Simulation summary

amorphous Ta2O5 with 4.7 OH per nm², surface O atom (bonded to Ta; accepting an H bond from N; 0.4 Å below the adsorbate-free surface's top heavy atom) beside reacted SiMe3(NMe2) (turned into C5H16NSi (with H from the slab, with no bond to the surface)), coverage 0.79 per nm² by HSE06 ΔSCF on r²SCAN+rVV10 geometries (remark: its lab check passed, but had no case like this; one small patch, and a learned potential made the glass; the surface is metastable, as it has a lower form; other products may be lower) → O 1s core ionization energy (relative to the vacuum level of the surface with no adsorbate, calibrated using one experimental peak) 534.87 eV, O 1s CLS relative to the substrate component -0.45 eV
amorphous Al2O3 with a surface OH density of 7.2 nm⁻², O atom (bonded to C and Si; one of 3 alike) of intact adsorbed Si(OEt)4, 0.45 nm⁻² coverage by PBEsol ΔSCF on r²SCAN+rVV10 geometries (remark: its lab check passed, but had no case like this; one small patch, and a learned potential made the glass; the surface is metastable, as it has a lower form) → O 1s core ionization energy (relative to the vacuum level of the surface with no adsorbate, calibrated using one experimental peak) 538.06 eV, O 1s CLS relative to the substrate component 2.02 eV
clean anatase TiO2(101) surface, surface O atom (bonded to 2 Ti, and to Al of the adsorbate; level with the adsorbate-free surface's top heavy atom) beside intact adsorbed AlCl3, 0.86 nm⁻² coverage by r²SCAN ΔSCF on r²SCAN+rVV10 geometries (remark: its lab check passed, but had no case like this) → O 1s core ionization energy (relative to the vacuum level of the surface with no adsorbate, calibrated using one experimental peak) 536.26 eV, O 1s CLS relative to the substrate component 0.68 eV, initial-state component of the O 1s binding energy shift with respect to the substrate line 0.09 eV, relaxation contribution to the O 1s chemical shift with respect to the substrate peak 0.59 eV
α-cristobalite SiO2(101) with 4.9 single silanols per nm², O atom (in C12H29O4Zr; bonded to H, C and Zr; donating an H bond to O) of reacted Zr(OiPr)4 (turned into C12H29O4Zr (with H from the slab, on O)), coverage 0.61 per nm² by PBEsol ΔSCF on r²SCAN+rVV10 geometries (remark: its lab check passed, but had no case like this; other products may be lower) → O 1s core ionization energy (relative to the vacuum level of the surface with no adsorbate, calibrated using one experimental peak) 538.32 eV, O 1s CLS relative to the substrate component 0.38 eV
wurtzite ZnO(10-10) hydroxylated to 3.0 terminal and 3.0 bridging OH plus 3.0 adsorbed H2O per nm², surface O atom (bonded to H and Zn, and to Ga of the adsorbate; donating an H bond to O; level with the adsorbate-free surface's top heavy atom) beside the adsorbed product of the step O-H* + GaMe3 → O-GaMe2* + CH4, 0.75 nm⁻² coverage by r²SCAN ΔSCF on r²SCAN+rVV10 geometries (remark: its lab check passed, but had no case like this; the product may have lower forms) → O 1s core ionization energy (relative to the vacuum level of the surface with no adsorbate, calibrated using one experimental peak) 535.94 eV, O 1s CLS relative to the substrate component 0.99 eV, initial-state component of the O 1s binding energy shift with respect to the substrate line -0.09 eV, relaxation contribution to the O 1s chemical shift with respect to the substrate peak 1.08 eV
O-covered Ir(111) (0.25 ML, fcc sites, 2×2), O atom (bonded to C, and to 2 Ir of the surface) of intact adsorbed HCHO, 0.98 nm⁻² coverage by r²SCAN ΔSCF on r²SCAN+rVV10 geometries (remark: at best metastable, as a reacted form is lower) → O 1s core-level binding energy (CLBE, Fermi-level reference, aligned to one measured peak) 530.46 eV
surface-fluorinated (-111)-oriented monoclinic HfO2 (fluorine areal density 18.3 nm⁻²), O atom (bonded to C, and to Hf of the surface) of intact adsorbed EtCOOH, 0.76 nm⁻² coverage by PBEsol ΔSCF on r²SCAN+rVV10 geometries (remark: its lab check passed, but had no case like this; the surface is metastable, as it has a lower form; a bond of the surface opens) → O 1s core ionization energy (relative to the vacuum level of the surface with no adsorbate, calibrated using one experimental peak) 539.17 eV, O 1s CLS relative to the substrate component 1.34 eV
bare monoclinic ZrO2(-111), surface O atom (bonded to 3 Zr, and to Si of the adsorbate; 0.4 Å below the adsorbate-free surface's top heavy atom) beside intact adsorbed SiHCl3, coverage 0.75 per nm² by HSE06 ΔSCF on r²SCAN+rVV10 geometries (remark: its lab check passed, but had no case like this; at best metastable, as a reacted form is lower) → O 1s core ionization energy (relative to the vacuum level of the surface with no adsorbate, calibrated using one experimental peak) 536.14 eV, O 1s CLS relative to the substrate component 0.97 eV
Ti3AlC(001)/m-HfO2(001)/Ti3AlC(001) MIM structure, O atom (bonded to 1 Al at 1.86 Å and 2 Hf at 2.03 to 2.08 Å; 3.1 Å from the defect's centre; 2.0 Å into the monoclinic HfO2(001) from the electrode's outer plane) at Si on Ti's site (in the electrode's outer plane) in a stack by PBEsol ΔSCF on r²SCAN geometries (remark: atoms' shifts narrowly missed their lab check; one small model of the interface; atoms move off their sites; the stack's own moments are left out; the oxide's binding energies are probably too high) → O 1s XPS peak position in binding energy (EF = 0, calibrated to one measured peak) 531.23 eV
adsorbate-free β-Ga2O3(010), O atom (in OH; bonded to H, and to 2 Ga of the surface) of the adsorbed product of the step H2O → OH* + H* (H2O dissociates at a bond to H), 0.73 nm⁻² coverage by r²SCAN ΔSCF on r²SCAN+rVV10 geometries (remark: its lab check passed, but had no case like this; the surface is metastable, as it has a lower form; the product may have lower forms) → O 1s core ionization energy (relative to the vacuum level of the surface with no adsorbate, calibrated using one experimental peak) 538.30 eV, O 1s CLS relative to the substrate component 1.96 eV, initial-state component of the O 1s binding energy shift with respect to the substrate line 1.16 eV, relaxation contribution to the O 1s chemical shift with respect to the substrate peak 0.80 eV
a-Si3N4 with 4.3 NH2/nm² and 4.3 NH/nm², O atom (in a molecule with no bond to the surface; bonded to H and C; accepting an H bond from N, donating an H bond to N) of intact adsorbed EtOH, 0.86 nm⁻² coverage by PBEsol ΔSCF on r²SCAN+rVV10 geometries (remark: its lab check passed, but had no case like this; one small patch, and a learned potential made the glass; the surface is metastable, as it has a lower form) → O 1s core ionization energy (relative to the vacuum level of the surface with no adsorbate, calibrated using one experimental peak) 536.40 eV
Si0.5Ge0.5(100), with OH on each dimer's Si and H on its Ge, on alternate sides of the row, surface O atom (bonded to Si, and to Si of the adsorbate; level with the adsorbate-free surface's top heavy atom) beside the adsorbed product of the step O-H* + SiH3(NiPr2) → O-SiH3* + HNiPr2, coverage 0.82 per nm² by r²SCAN ΔSCF on r²SCAN+rVV10 geometries (remark: its lab check passed, but had no case like this; one random arrangement of the alloy; the product may have lower forms) → O 1s core ionization energy (relative to the vacuum level of the surface with no adsorbate, calibrated using one experimental peak) 536.10 eV
Ge(100)-(2×1), with one H on each dimer atom, O atom (bonded to 2 Ge of the surface) of reacted RuO4 (split into GeHO3Ru (with GeH from the slab, on Ge) and O (on Ge)), coverage 0.78 per nm² by PBEsol ΔSCF on r²SCAN+rVV10 geometries (remark: its lab check passed, but had no case like this; other products may be lower) → O 1s core ionization energy (relative to the vacuum level of the surface with no adsorbate, calibrated using one experimental peak) 534.49 eV
bare (111)-oriented aluminum surface, O atom (bonded to C, and to Al of the surface; one of 2 alike) of intact adsorbed CO2, 0.91 nm⁻² coverage by PBEsol ΔSCF on r²SCAN+rVV10 geometries (remark: its lab check passed, but had no case like this; at best metastable, as a reacted form is lower) → O 1s core-level binding energy (CLBE, Fermi-level reference, aligned to one measured peak) 531.25 eV
hydroxylated rutile SnO2(110) with terminal OH groups at 4.7 per nm² and bridging OH groups at 4.7 per nm², surface O atom (bonded to 2 Sn, and to Ga of the adsorbate; 0.7 Å below the adsorbate-free surface's top heavy atom; one of 2 alike) beside the adsorbed product of the step O-H* + O-GaEt2* → (O)2GaEt* + C2H6 (earlier: GaEt3 binds at O-H and loses Et as C2H6), 0.78 nm⁻² coverage by PBEsol ΔSCF on r²SCAN+rVV10 geometries (remark: its lab check passed, but had no case like this; the product may have lower forms) → O 1s core ionization energy (relative to the vacuum level of the surface with no adsorbate, calibrated using one experimental peak) 535.39 eV, O 1s CLS relative to the substrate component -0.55 eV
bare (111)-oriented copper surface, O atom (bonded to C and Si; one of 2 alike) of intact adsorbed Si(OMe)4, 1.14 nm⁻² coverage by r²SCAN ΔSCF on r²SCAN+rVV10 geometries (remark: its lab check passed, but had no case like this; the hole is probably overscreened in this small cell) → O 1s core-level binding energy (CLBE, Fermi-level reference, aligned to one measured peak) 533.17 eV
a-SiO2 between two TiN(001) contacts (1.7 extra O/nm²), O atom (bonded to 1 Si at 1.62 Å and 1 La at 2.20 Å with an angle of 149°; bonded to the added La; 3.7 Å into the amorphous SiO2 from the electrode's outer plane) at La on Si's site (2.9 Å into the amorphous SiO2 from the electrode's outer plane) in a stack by LAK ΔSCF on r²SCAN geometries (remark: atoms' shifts narrowly missed their lab check; one small model of the interface; atoms move off their sites; the oxide's binding energies are probably too high) → O 1s XPS peak position in binding energy (EF = 0, calibrated to one measured peak) 530.65 eV
Si(100)-(2×1), with one OH and one H on each dimer, and every OH on the same side of the row, surface O atom (bonded to Si, and to Hf of the adsorbate; 0.2 Å above the adsorbate-free surface's top heavy atom) beside reacted Hf(NEt2)4 (turned into C16H41HfN4 (with H from the slab, on O)), coverage 0.42 per nm² by HSE06 ΔSCF on r²SCAN+rVV10 geometries (remark: its lab check passed, but had no case like this; the surface is metastable, as it has a lower form; other products may be lower) → O 1s core ionization energy (relative to the vacuum level of the surface with no adsorbate, calibrated using one experimental peak) 534.55 eV
bixbyite (Ia-3) In2O3 with a hydroxylated (111) face carrying bridging OH at an areal density of 3.4 nm⁻², surface O atom (bonded to 3 In; accepting an H bond from N; 0.5 Å below the adsorbate-free surface's top heavy atom) beside reacted Hf(NMe2)4 (turned into C8H25HfN4 (with H from the slab, on In and O)), 0.56 nm⁻² coverage by PBEsol ΔSCF on r²SCAN+rVV10 geometries (remark: its lab check passed, but had no case like this; other products may be lower) → O 1s core ionization energy (relative to the vacuum level of the surface with no adsorbate, calibrated using one experimental peak) 533.78 eV, O 1s CLS relative to the substrate component -0.27 eV
O-covered Pt(111) (0.25 ML, fcc sites, 2×2), O atom (in C8H10O2Ru; bonded to C; the lower in binding energy of 2 such) of the adsorbed product of the step Ru(dmbd)(CO)3 → Ru(dmbd)(CO)2* + CO* (dmbd = 2,3-dimethylbutadiene), 0.94 nm⁻² coverage by PBEsol ΔSCF on r²SCAN+rVV10 geometries (remark: its lab check passed, but had no case like this; the program warned about the relaxation's electronic state; the product may have lower forms) → O 1s core-level binding energy (CLBE, Fermi-level reference, aligned to one measured peak) 531.09 eV
(10-10)-oriented AlN whose outermost Al atoms each carry one OH and whose outermost N atoms each carry one H, surface O atom (bonded to H and Al, and to Ga of the adsorbate; donating an H bond to O; level with the adsorbate-free surface's top heavy atom) beside intact adsorbed GaMe3, 1.08 nm⁻² coverage by r²SCAN ΔSCF on r²SCAN+rVV10 geometries (remark: its lab check passed, but had no case like this; the surface is metastable, as it has a lower form) → O 1s core ionization energy (relative to the vacuum level of the surface with no adsorbate, calibrated using one experimental peak) 536.56 eV
(110) surface of molybdenum with a 2×1 superstructure of oxygen in threefold hollows at half-monolayer coverage, surface O atom (bonded to H and 2 Mo; donating an H bond to O; 0.5 Å above the adsorbate-free surface's top heavy atom) beside reacted 2,2,6,6-tetramethyl-3,5-heptanedione (enol) (split into C11H19O2 (on Mo) and H (on O)), 0.55 nm⁻² coverage by RPBE ΔSCF on r²SCAN+rVV10 geometries (remark: its lab check passed, but had no case like this; other products may be lower) → O 1s core-level binding energy (CLBE, Fermi-level reference, aligned to one measured peak) 531.31 eV
bare Ti(0001), O atom (bonded to 3 Ti of the surface) of reacted acetylacetone (enol) (split into C5H7O (on Ti), O (on Ti) and H (on Ti)), coverage 0.84 per nm² by r²SCAN ΔSCF on r²SCAN+rVV10 geometries (remark: its lab check passed, but had no case like this; other products may be lower) → O 1s core-level binding energy (CLBE, Fermi-level reference, aligned to one measured peak) 530.22 eV